First-principles data

ScZrNiSi2 [No. 12] by DFT-r2SCAN => nearest-neighbour bond length d(Ni–Si) 2.27 Å, nearest-neighbour bond length d(Sc–Si) 2.71 Å, nearest-neighbour bond length d(Zr–Si) 2.78 Å
Ba2EuV2O8 [R-3m] by DFT-r2SCAN => site-resolved magnetic moment (Eu) 6.74 μ_B, site-resolved magnetic moment (V) 0.04 μ_B
Y4ScIn5 [No. 123] by DFT-r2SCAN => density of electronic states at ε_F 0.47 per eV per atom
Sr21In8Pb7 [Fm-3m] by DFT-r2SCAN => Sr 4d PDOS at E_F (states/eV/Sr atom) 0.43, In 5s PDOS at E_F (states/eV/In atom) 0.012, In 5p PDOS at E_F (states/eV/In atom) 0.33, Pb 6s PDOS at E_F (states/eV/Pb atom) 0.003, Pb 6p PDOS at E_F (states/eV/Pb atom) 1.66
C10H4S4 [No. 20] by r²SCAN+rVV10 => mean net atomic charge of C from Bader analysis -0.16 e, mean net atomic charge of H from Bader analysis 0.10 e, mean net atomic charge of S from Bader analysis 0.30 e
CaYRh2In4 [No. 38] by DFT-r2SCAN (remark: metallic, and in good metals electrons carry most of the heat) => bulk/shear modulus ratio 3.02, longitudinal sound velocity 4.02 km s⁻¹, transverse sound velocity 1.93 km s⁻¹, average sound velocity 2.17 km s⁻¹, characteristic Debye temperature Θ 231 K, minimum lattice thermal conductivity 0.56 W/(m·K)
NbCuZn11 [C2/m] by DFT-r2SCAN => wavelength of the dip in reflectivity 650 nm, R_min at the reflectivity dip 50 %
Y3Rh4B4C3 [No. 139] by DFT-r2SCAN => interband imaginary permittivity ε″ at 3 eV 13, interband imaginary permittivity ε″ at 5 eV 6.0
Sr2PdAu3Sb4 [P-4m2] by r²SCAN+rVV10 => plasma energy ħω_p 3.75 eV, Fermi-surface rms average of v_F 6.50 ×10⁵ m/s, electrical resistivity times electron MFP 25.3 ×10⁻¹⁶ Ω m², minimum plasma frequency 3.19 eV, Drude plasma energy (maximum over directions) 4.00 eV, best-axis ρλ 22.7 ×10⁻¹⁶ Ω m²
Li6CoBr6Cl2 [No. 166] by r²SCAN+U => splitting between the top valence band and the next same-spin band 0.18 eV
CaInAl [Pnma] by DFT-r2SCAN => ⟨ε_2^inter⟩ (800–2500 nm) 28
Ca3Ir2Zn [No. 167] by DFT-r2SCAN => average Bader volume of Ca 15.1 Å³, average Bader volume of Ir 37.1 Å³, average Bader volume of Zn 25.4 Å³
Mg2Co5ZnB2 [No. 127] by DFT-r2SCAN => Zn quadrupolar coupling constant C_Q (absolute value) 2.63 MHz, maximum zinc nuclear quadrupole resonance (NQR) frequency 0.780 MHz, EFG V_zz (B) 0.42 ×10²¹ V/m², asymmetry parameter of the electric field gradient at B 0.54, B quadrupolar coupling constant C_Q (absolute value) 0.413 MHz, maximum boron nuclear quadrupole resonance (NQR) frequency 0.217 MHz
Hf6O [No. 148] by DFT-r2SCAN => G-modulus 78.0 GPa, elastic modulus (E) 196 GPa, Poisson ratio (ν) 0.26, crystal density 13.3 g cm⁻³, bulk modulus B 135 GPa, universal anisotropy 0.12
TiTa2C2 [No. 15] by DFT-r2SCAN => density of states at the Fermi level with spin-orbit coupling 0.52 per eV per atom, atomization energy per atom with SOC 7.72 eV atom⁻¹
CsCoCl3·2H2O [No. 54] by r²SCAN+U => volume per atom 17 Å³ per atom
chalcopyrite BeGeP2 by DFT-r2SCAN => K_0 91 GPa
C3H3O2Br [No. 36] by DFT-r2SCAN => non-SOC r2SCAN band gap 3.18 eV
SrNi2Bi2 [No. 11] by DFT-r2SCAN => Sr 4d PDOS at E_F (states/eV/Sr atom) 0.35, Ni 3d PDOS at E_F (states/eV/Ni atom) 0.68, Bi 6s PDOS at E_F (states/eV/Bi atom) 0.040, Bi 6p PDOS at E_F (states/eV/Bi atom) 0.42
MnRu4Al3 [No. 47] by DFT-r2SCAN => optical reflectivity R at 450 nm 44 %, optical reflectivity R at 550 nm 45 %, optical reflectivity R at 633 nm 50 %, optical reflectivity R at 650 nm 52 %
CaCu2Al3 [P6/mmm] by DFT-r2SCAN => optical reflectivity R at 450 nm 61 %, optical reflectivity R at 550 nm 64 %, optical reflectivity R at 633 nm 65 %, optical reflectivity R at 650 nm 64 %
Ba2Au7Al12 [P-6] by DFT-r2SCAN => enthalpy of formation -0.5 eV atom⁻¹
LiAl2Br8 [No. 12] by r²SCAN+rVV10 => nearest-neighbour bond length d(Al–Br) 2.30 Å, nearest-neighbour bond length d(Li–Br) 2.67 Å
vacancy-ordered double perovskite Cs2RhCl6 by DFT-HSE06 => calculated bandgap 1.5 eV
Ca2MgRh2In3 [No. 8] by DFT-r2SCAN => elastic constant C44 51.6 GPa, elastic constant C55 32.0 GPa, elastic constant C66 29.1 GPa, elastic constant C15 0.5 GPa, elastic constant C25 3.0 GPa, elastic constant C35 2.7 GPa
PrCuAl3 [I4mm] by DFT-r2SCAN => Re(ε) at 633 nm 2.3, ε_2 at 633 nm 27
Pd3Se8 [R-3] by DFT-r2SCAN => CIELAB lightness L* 70, redness (a*) 0.00, b* 4, colour coordinate C* (CIELAB) 4
CsRbMn2Cl6 [No. 194] by r²SCAN+U+rVV10 => enthalpy of formation -2.0 eV atom⁻¹
LaMgIn [Imma] by DFT-r2SCAN => Mg quadrupolar coupling constant C_Q (absolute value) 2.85 MHz, maximum magnesium nuclear quadrupole resonance (NQR) frequency 0.818 MHz, EFG V_zz (In) 11.9 ×10²¹ V/m², asymmetry parameter of the electric field gradient at In 0.18, In quadrupolar coupling constant C_Q (absolute value) 223 MHz, maximum indium nuclear quadrupole resonance (NQR) frequency 37.0 MHz
La20Cr8C12Te7 [Fm-3m] by DFT-r2SCAN => absolute value of the spin moment μ_S at the Cr site (SOC included) 0.99 μ_B
Ir2MoIn [P4/mmm] by DFT-r2SCAN => Re(ε) at 633 nm -1.5, ε_2 at 633 nm 26
Rb2In2Sb3 [No. 14] by r²SCAN+rVV10 => ΔE_hull 0.0 meV per atom, cohesive energy (E_coh) 2.69 eV atom⁻¹, crystal density 4.96 g cm⁻³, formation enthalpy with spin-orbit coupling -0.496 eV atom⁻¹